An O atom (neighbours In at 2.03 Å (which has 5 O), In at 2.09 Å (6 O), In at 2.16 Å (4 O); 3.35 Å from the defect) at an O vacancy (charge 0; the missing O was bonded to 3 In and 1 Ga; nearest metals In at 1.7 Å, Ga at 1.8 Å, In at 2.4 Å, In at 2.6 Å and Zn at 3.3 Å) in low-density amorphous structure of InGaZnO4 at 5.53 grams per cubic centimetre was studied in LAK on r2SCAN geometries (remark: such values missed their lab check; a learned potential made the glass; the sign means little, as η is near 1), where its electric quadrupole coupling constant C_Q of the O-17 nucleus equals 4.64 MHz and its electric-field-gradient (EFG) asymmetry η equals 1.